[DFT-PBEsol] tungsten at the coincidence interface joining Ru(0001) to β-Si3N4(0001), areal solute density 1/1.58 nm⁻², commensurate 25:3 surface cells, θ = 30°, ε(Si3N4) = 2.6%, 2.6% (remark: not checked against measurements; an idealized interface, with no sites tried inside the Si3N4): segregation energy from a substitutional site in bulk Ru (negative if bound) (most stable site) = -0.52 eV
[DFT-r2SCAN] Zn at the (11-23)[1-100] symmetric tilt grain boundary in hcp Ru, substituting for Ru 1.7 Å from the boundary plane, one solute atom per 0.83 nm² (remark: this method missed its lab check): segregation energy from a substitutional site in bulk Ru (negative if bound) = -0.54 eV